Computed values

Formula & Case & Functional & Remark & Result \\
\hline
amino-functionalized HfO$_2$(001) (monoclinic phase, μ-NH$_2$ coverage 3.8/nm², μ-OH coverage 3.8/nm²) & reaction N-H* + MoCl5 → N-MoCl4* + HCl, 1.06 nm² periodic slab model & HSE06-D3(BJ)//r²SCAN+rVV10 & r2SCAN+rVV10 missed its lab check on barriers; other bonds change too; the slab has a lower form & E$_{TS}$ relative to the separated reactants -1.38 eV \\
bare TiN(100) surface & reaction [C4H10N]* + MoCl5 → Cl* + [C4H10N]MoCl4* at a full inhibitor layer of butylamine (bound by BuNH2 → C4H10N* + ½ H2; 5.6 per nm²), less one molecule per cell,, 1.78 nm² periodic slab model & r²SCAN+rVV10 & not checked against measurements; in the adsorbed product the ligand only bridges to the surface & reaction energy from the separated reactants to the adsorbed products -3.18 eV \\